Simulation summary

Within GGA-PBEsol, TlAu2PO4 (I-42m) is found to have a hole mass (harmonic mean over directions) of 1.041 m_e and a median energy of the optical transitions of 4.730 eV. Within rVV10, C6H2Br2N2O (P2_12_12_1) (external pressure of 2 GPa) (remark: doubtful) is found to have a hole mass (harmonic mean over directions) of 6.357 m_e. Within GGA-PBEsol, SrBaHf2O6 (P4/mmm) (remark: doubtful) is found to have a hole mass (harmonic mean over directions) of 1.214 m_e. triclinic tetrathiafulvalene (C6H4S4) was studied in r²SCAN+D3(BJ), where its hole mass (harmonic mean over directions) equals 2.518 m_e. Within MS2, Sn3GeSi10 (R3m) is found to have a hole mass (harmonic mean over directions) of 0.217 m_e. NiCdF6 (R-3) ([0001] axis strained uniaxially by -2%) was studied in GGA-PBEsol, where its hole mass (harmonic mean over directions) equals 4.221 m_e, its energy relative to the unstrained cell equals 0.756 meV/atom and its uniaxial stress, positive in tension equals -0.930 GPa. Within LDA, FeNb2S6 (Cm) (remark: doubtful) is found to have a hole mass (harmonic mean over directions) of 2.113 m_e. Within r²SCAN, Ge2In2S5 (P-3m1) is found to have a hole mass (harmonic mean over directions) of 0.638 m_e. carbon bisulfide (Cmce) (external pressure of 3 GPa) was studied in rVV10, where its hole mass (harmonic mean over directions) equals 0.755 m_e. NaCl (R3m) was studied in r²SCAN, where its hole mass (harmonic mean over directions) equals 2.262 m_e. Within rVV10, C7H5I2NO2 (P-1) (remark: doubtful) is found to have a hole mass (harmonic mean over directions) of 1.995 m_e. Cu2GaScO4 (P-3m1) was studied in GGA-PBEsol (remark: doubtful), where its hole mass (harmonic mean over directions) equals 1.041 m_e. Within LDA, BeHg3S4 (P-43m) (external pressure of 2 GPa) is found to have a hole mass (harmonic mean over directions) of 0.807 m_e. ZnPbHg4S2Se4 (Cm) was studied in r²SCAN, where its hole mass (harmonic mean over directions) equals 0.900 m_e. PbIn2O4 (Fd-3m) was studied in r²SCAN+D3(BJ), where its hole mass (harmonic mean over directions) equals 1.373 m_e. Within GGA-PBEsol, Pb2Cd2SnSe5 (R-3m) (ordered, space group R-3m, 25% unlike pairs) (remark: doubtful: the gap is so narrow that the bands may be inverted) is found to have a hole mass (harmonic mean over directions) of 0.353 m_e.